Computed values

At the LDA level, Hg2SiTe4 [I-42m] shows an effective mass of electrons of 0.11 m_0. According to SCAN+rVV10, Cs2SnZn2Te4 [C2/m] (remark: doubtful) has an effective mass of electrons of 0.36 m_0. According to r²SCAN+rVV10, HfLu2O5 [C2/c] (remark: doubtful) has an effective mass of electrons of 0.47 m_0. According to PBEsol, Se2TeZn3 [C222] has an effective mass of electrons of 0.09 m_0.